Computed values

| compound | space group | case | method | ¹¹B isotropic HFCC [MHz] | axial part b of the boron-11 hyperfine tensor (where A∥ = a + 2b) [MHz] | ¹¹B quadrupolar coupling constant CQ [MHz] | spin density integrated over the atom's Voronoi cell [electrons] |
|---|---|---|---|---|---|---|---|
| boron nitride | F-43m, cubic | (C_{B}–V_{B}) defect complex, charge 0, spin 1, about Cs symmetry, nucleus: B with 4 N at 1.51 to 1.60 Å, 4.01 Å from the atom with the most spin, mean of 2 alike | DD-PBE0 on HSE06 geometries | -7.56 | 1.43 | -0.68 | -0.002 |